First-principles data

compound	space group	theory	incompressibility [GPa]
YIrPtSi2	P4/nmm	PET-MAD-S 1.6 (machine-learned potential)	152
BeCd3HgS5	P1	SevenNet-0 (machine-learned potential)	55
Sr2SbBr	R-3m	PET-MAD-S 1.6 (machine-learned potential)	26
Zr2PS2	R-3m	BEEF-vdW	36
Ti8C3N2	C2/m	DFT (PBEsol)	184
Ni2AuIn	P6mm	PET-OMat-S (machine-learned potential)	109
Ru2CoNiGe4	Cm	PET-OMat-S (machine-learned potential)	157
IrNi6Cu2Ag3	Immm	PET-OMat-S (machine-learned potential)	161